Ti2MnBe2 in Fdd2 by DFT-r2SCAN -> site magnetic moment (max.) 2.86 Bohr magnetons, Js 0.20 T, abs((N_↑ − N_↓)/(N_↑ + N_↓)) at EF 28 %, E(lowest non-FM order) − E(FM) 4.4 meV per magnetic atom